Calculated properties

When Mn3Fe3Ga2 (space group Pmmm) is calculated with DFT-r2SCAN, the maximum local magnetic moment is 3.41 Bohr magnetons, the spontaneous magnetization is 0.00 T, the magnitude of the spin polarization at the Fermi level is 0.00 % and the energetic preference for ferromagnetism over the lowest-lying alternative ordering is -14 meV per magnetic atom.
We ran HSE06, with r2SCAN's spin-orbit correction on LaGaSe2 (space group R-3m) (light: 405, lifetime: 1, gap: HSE06, bands: semilocal) and found that its calculated absorber band gap in the cell is 1.38 eV.
We ran r2SCAN+Gutzwiller on beta-manganese monoboride and found that its ratio of the Gutzwiller effective mass to the band mass is 1.17 and its single-component local moment m_rms of the most magnetic site within the Gutzwiller approximation (GA) is 1.80 Bohr magnetons.
We ran PBEsol+DMFT at 600 K with a fixed double counting on TiCoSi (space group Pnma) (double counting: fixed, bands: pbesol, kelvin: 600) and found that its magnetic-ion share of the DMFT DOS at the gap edge where that share is smaller (0 if gapless or if a wide band sets the gap) is 0.00 %.
When K3AlSb2 (space group Ibam) is calculated with DFT-r2SCAN, the bulk modulus B is 16 GPa.
When Cu5Cr2O10 (space group P-1) is calculated with DFT-HSE06, the calculated smallest direct gap is 1.58 eV.
When Li3TlCl6 (space group R3) is calculated with DFT-r2SCAN, the bulk modulus B is 28 GPa.
When antiperovskite Ce3AlN is calculated with DFT-r2SCAN (remark: the magnetic order is undecided), the net magnetic moment μ is 0.0 Bohr magnetons per atom.
We ran G0W0 with spin-orbit coupling on zinc-blende gallium nitride and found that its calculated band gap is 3.3 eV. In experiments on it, the band gap is 3.3 eV (cubic).
We ran r2SCAN+DMFT at 600 K, paramagnetic on ZnCrF5 (space group C2/c) and found that its largest DMFT instantaneous local moment m_inst along the spin quantisation axis is 3.01 Bohr magnetons, its largest long-time local moment (z component, paramagnetic DMFT) is 2.93 Bohr magnetons and its paramagnetic bandgap Eg calculated with DMFT is 3.89 eV.
We ran DFT-r2SCAN on the (101) face of trinickel phosphide (Ni3P) (space group I-4) (spin polarisation off) and found that its E_surf is 1.9 J/m².
We ran r2SCAN+rVV10 on CaSbO2Cl (space group P21/m) and found that its bulk modulus B is 53 GPa.
We ran DFT-r2SCAN on the (010) face of Mg6Ni (space group P-1) (spin polarisation off) and found that its electron work function is 3.6 eV.
When HfZrC (space group C2/m) is calculated with DFT-r2SCAN, the ΔHf is -0.7 eV atom⁻¹.
We ran r2SCAN+rVV10 on Cs2ZnTe2 (space group Ibam) and found that its density ρ is 4.65 g/cc, its formation energy ΔEcp relative to the most competing phases is -49 meV atom⁻¹ and its cohesive energy (E_coh) is 2.73 eV atom⁻¹.
We ran DFT-r2SCAN on the (010) surface of Fe5Ir7 (space group Cmmm) and found that its E_surf is 2.8 J/m².
We ran DFT-r2SCAN on tetragonal barium molybdate and found that its shear modulus G is 26 GPa and its Young's modulus E is 68 GPa.
We ran DFT-r2SCAN on PdRhO2 (space group R-3m) and found that its bulk modulus B is 198 GPa.
We ran r2SCAN+rVV10 on CrTeCl (space group P3m1) (remark: the magnetic order is undecided) and found that its maximum local magnetic moment is 3.09 Bohr magnetons, its spontaneous magnetization is 0.47 T and its energetic preference for ferromagnetism over the lowest-lying alternative ordering is 1 meV per magnetic atom.
When WMoO4 (space group P21) is calculated with HSEsol, the density ρ is 8.89 g/cc.
When PbMg2Cl6 (space group P-31m) is calculated with DFT-r2SCAN, the bulk modulus B is 39 GPa.
We ran PBEsol+DMFT at 600 K with a fixed double counting, paramagnetic on Ti5Sn (space group Cmmm) and found that its energy gap from paramagnetic DMFT is 0.0 eV, its m*/m_band (DMFT) is 1.30, its γ_DMFT per f.u. is 18.8 mJ/(mol K²), its largest DMFT instantaneous local moment m_inst along the spin quantisation axis is 1.73 Bohr magnetons and its largest long-time local moment (z component, paramagnetic DMFT) is 0.50 Bohr magnetons.
When Ba6ZrS8 (space group Fm-3m) is calculated with DFT-r2SCAN, the ΔHf is -2.3 eV atom⁻¹.
When SrHg5 (space group C2/m) is calculated with DFT-r2SCAN, the cell volume per atom is 26 Å³ per atom.